According to r2SCAN+rVV10, a neutral Cd vacancy in Cd4Te3Se (space group Pmm2) (site 1a at 0 0 0, Cd-rich) has an energy of formation of 2.77 eV.
At the r2SCAN level, a neutral N-site vacancy in LaCo2AsN (space group Cmcm) (N-rich) shows an energy of formation of 2.18 eV.